Computed values

Calculations on the O(N)-B(Si) complex in sinoite (Si₂N₂O) (in its lowest form at each charge) with HSE06 (remark: the supercell may bias an open shell's anisotropy; a charge isn't stable at this strain; not checked against measurements) yield a transition level above the valence band top at +1% strain under uniaxial stress along [100] (+1/0) of -0.005 eV.